Computed values

Formula & Space group & Case & Theory & Remark & Result \\
\hline
wurtzite AlN & P63mc & As on N's site, net spin 1 μB at charge +1 and 0 μB at charge 0 & r2SCAN meta-GGA & such values missed their lab check & emission width at 0 K (electron capture at charge +1) 0.53 eV \\
HfO2 & Pca21 & C on O's site, on the O site with 4 Hf neighbours at a mean 2.18 Å, net spin 1 μB at charge +3 and 0 μB at charge +2 & HISS & it has rearranged away from the named sites; such values missed their lab check & emission width at 0 K (electron capture at charge +3) 0.54 eV; emission width at 0 K (hole capture at charge +2) 0.55 eV \\
4H-silicon carbide & - & Si-vacancy pair (Si$_{C}$–Va$_{C}$), hexagonal and quasi-cubic C sites, net spin 1 μB at charge +1 and 0 μB at charge 0, metastable configuration at charge +1 & DD-r2SCAN & such values missed their lab check & emission width at 0 K (electron capture at charge +1) 0.38 eV; emission width at 0 K (hole capture at charge 0) 0.38 eV \\
diamond cubic silicon & - & B-Cr pair (B$_{Si}$–Cr$_{i}$), total spin moment of 4 μB in the +1 charge state and 5 μB in the 0 charge state & DD-r2SCAN & such values missed their lab check & emission width at 0 K (electron capture at charge +1) 0.06 eV \\
α-quartz SiO2 & P3221 & Ge on Si's site next to interstitial H, net spin 1 μB at charge 0 and 0 μB at charge -1 & DD-r2SCAN & it has rearranged away from the named sites; one charge is never the lowest (negative U); such values missed their lab check & emission width at 0 K (electron capture at charge 0) 0.57 eV; emission width at 0 K (hole capture at charge -1) 0.57 eV \\